First-principles data

formula; symmetry; case; functional; remark; result
S5SnTb2; No. 55; -; r²SCAN; 4f levels left out; calculated band gap 0.5 eV
defect chalcopyrite cadmium gallium telluride; No. 82; -; DD-RSH-CAM with spin-orbit coupling; -; calculated DD-RSH-CAM minimum direct gap minus fundamental gap 0.07 eV
S8Sn4Tl; No. 12; -; r2SCAN+rVV10; -; "modulus of rigidity 13 GPa; Young's modulus E 34 GPa"
AuSi3Sr; No. 107; -; r²SCAN; -; cell volume per atom 19 Å³ per atom
MnH6C2P2O6; P-1; -; HSE; -; calculated lowest direct bandgap 5.88 eV
Ta2Mo2C3; R-3m; -; r²SCAN; -; incompressibility 298 GPa
Cu2HfSe3; No. 12; -; HSE; -; "calculated lowest direct bandgap 1.48 eV; calculated SOC-corrected band gap 1.21 eV"
C3Hf2Zr2; No. 15; -; GGA-PBEsol; -; electron-phonon resistivity at 300 K 20 uOhm cm
In3Sb3Ti10; No. 189; -; the Boltzmann equation for a metal (r2SCAN, scaled by Ziman's formula, with PBEsol's spin-orbit correction); -; phonon-limited resistivity at 77 K from the Ziman formula (r2SCAN, including any spin-orbit correction) 19.06 uOhm cm
As3Ba2U; No. 12; -; r²SCAN; -; "max. atomic moment 1.76 μ_B; magnetisation μ0M 0.00 T; magnetic energy difference ΔE = E_other − EFM (lowest-energy other order) -56 meV per magnetic atom"
CdMg3Te4; No. 115; (114) slab; r2SCAN+rVV10; -; ionisation energy 5.9 eV
BaN8SrV4; No. 162; -; r²SCAN; -; heat of formation -1.2 eV atom⁻¹
AgZn2InTe4; I-4; -; r²SCAN; -; cell volume per atom 31 Å³ per atom
AlTb3; No. 221; -; r²SCAN; -; cell volume per atom 27 Å³ per atom
BNbTa; No. 63; -; r2SCAN+rVV10; -; "volumetric mass density 11.59 g/cm^3; decomposition energy (negative if stable) 37 meV per atom; E_coh per atom 7.72 eV atom⁻¹; Fermi-level density of states 0.50 per eV per atom"
Ba4Bi3O10; No. 139; -; r2SCAN, with independent particles; -; "extinction coefficient k of the film at 365 nm 0.43; refractive index n of the film at 365 nm 2.07"
B8Sc3Zr; No. 191; -; r²SCAN; -; "modulus of rigidity 213.5 GPa; Young's modulus E 476 GPa"
Sr2ZnUO6; P21/c; -; HSE; -; calculated band gap 3.7 eV
DyNaO6SrW; No. 216; -; r2SCAN+rVV10; -; "volumetric mass density 6.62 g/cm^3; decomposition energy (negative if stable) 82 meV per atom"
InSe3Y; No. 62; wavelength: 850, thickness: 600, diameter: 5, bias: 1.2, gap: HSE06, bands: hse06; HSE06, with r2SCAN's spin-orbit correction; -; calculated energy gap of the photodiode's absorbing layer 1.18 eV
Ga2Mg7Pd2; No. 12; -; r²SCAN; -; heat of formation -0.3 eV atom⁻¹
Cd2Si2SbAs3; C2; -; AMSET without the carriers' screening of phonons (r2SCAN's bands fitted to HSE06's, with spin-orbit coupling); -; "relative contribution of polar optical phonons to electron scattering in the pure crystal at 300 K 96 %; best-to-worst-axis S²σ ratio at 300 K from AMSET, at the electron concentration that maximizes the best-axis S²σ 1.1; peak n-type thermoelectric power factor S²σ at 300 K along the most favorable axis, from AMSET 8.6 μW/(cm K²); electrical conductivity σ calculated with AMSET for 10¹⁹ cm⁻³ electron doping at 300 K 1056 S/cm; AMSET-calculated mobility at 300 K for an electron concentration of 10¹⁹ cm⁻³ 659 cm2/V·s"
AcPd2Ge2; C2/c; -; r²SCAN; -; "rms Fermi velocity 4.37 10⁵ m/s; ωp,mid/ωp,min 1.17"
bcc vanadium; -; -; Meep, on r2SCAN; -; "extinction ratio of the wire grid at 193 nm 7.1 dB; TM transmittance of the wire-grid polarizer at 193 nm 27 %"